Computed values

- Pt2 Sn1 in I4/mmm, (100) face, film 3.9 angstroms in thickness: PBEsol theoretical band gap 0.00 eV
- YSc5S6 in C2/m: r2SCAN+SOC theoretical band gap 0.00 eV
- Ni6In2N in Fm-3m: WC theoretical band gap 0.00 eV
- Cu1 Ru2 Sc3 in P4/mmm, (110) face, film 9.1 angstroms in thickness: r2SCAN+rVV10 theoretical band gap 0.00 eV
- Br1 F2 K1 Pb1 in Cmcm: vdW-DF-cx theoretical band gap 3.95 eV
- Mn5 Ta4 W1 in P4/mmm, (101) face, film 11.8 angstroms in thickness: r²SCAN theoretical band gap 0.00 eV
- ordered Hf0.5Ti0.5Si2 in Pmma, (110) face, film 7.6 angstroms in thickness: HSE06 theoretical band gap 0.00 eV
- Ge2 Pd6 Sb1 in P-62m: HSE03 theoretical band gap 0.00 eV
- Sn2 Ta1 in P6222, (11-20) face, film 11.6 angstroms in thickness: HSE06 theoretical band gap 0.00 eV
- ruthenium monoboride (RuB) in Immm, (100) face, film 4.3 angstroms in thickness: HSE06 theoretical band gap 0.00 eV
- Al1 Cu1 Ni1 Ti1, thin film exposing the (110) face, thickness ≈ 8 Å, Ir substituted for the outermost Al: HSE06 theoretical band gap 0.00 eV
- Co3 Fe1 Mn1 Ni2 Pt1 in P2/m: vdW-DF-cx theoretical band gap 0.00 eV